First-principles data

We ran PBEsol on the (010) surface of HgAg₂SiSeTe₃ (space group Cm) (4.4 Å slab) and found that its calculated direct gap Eg,dir is 1.585 eV.
We ran PBEsol on PtY₃Mg₃Si₂ (space group P-62m) and found that its calculated bandgap energy is 0.00 eV.
We ran TM on a Va(La)⁰ center (site 4 of 4) in Y₂La₉Ca (space group P4/mmm) (calculated in a cell of 24 atoms) and found that its electronic density of states near the Fermi level (within about 0.4 eV) is 1.577 states/eV per atom.
When the (110) surface of Sn₃CuAu₂ (space group Cmcm) (8.3 Å slab) is calculated with PBEsol, the workfunction is 4.45 eV.
When a Hf(Y) center in YSr₂SbO₆ (space group R-3) (doped with 25% hafnium) is calculated with HSE06, the calculated width of the largest electronic gap close to EF is 5.074 eV and the calculated energy gap between occupied and unoccupied states is 0.000 eV.
We ran WC on Ca4MgNbO6 (space group C2/m) and found that its electronic density of states near the Fermi level (within about 0.4 eV) is 0.437 states/eV per atom.
When Nb₃TaTi (space group C2/m) is calculated with TM, the electronic density of states near the Fermi level (within about 0.2 eV) is 1.516 states/eV per atom.
When a Va(N)⁰ center (site 4 of 8) in ordered In₀.₂₅Ga₀.₃₇₅Al₀.₃₇₅N (space group Cm) (calculated in a cell of 32 atoms) is calculated with PBEsol, the calculated energy gap between occupied and unoccupied states is 0.000 eV.
We ran SOGGA on Y2MnSnO6 (space group R3) and found that its largest local spin magnetic moment μ_spin is 4.400 μB.
We ran BEEF-vdW on a Zr(Ti) center in PdTiGe (space group P31m) (1 out of 9) and found that its electronic density of states near the Fermi level (within about 0.4 eV) is 0.645 states/eV per atom.
When a Va(Sb)⁰ center (site 1 of 3) in ordered AlP₀.₂₅Sb₀.₇₅ (space group R3m) (32-site supercell, all Δμ = 0 relative to the elemental phases) is calculated with HSE06 (remark: doubtful: it includes the strain energy of another functional's geometry), the defect formation enthalpy ΔHf is 3.85 eV.
We ran AM05 on Na substituting for Ca in titanite-type CaGe2O5 (space group C2/c) (1 in 4) and found that its total magnetic moment per cell is 0.998 μB and its largest local spin magnetic moment μ_spin is 0.489 μB.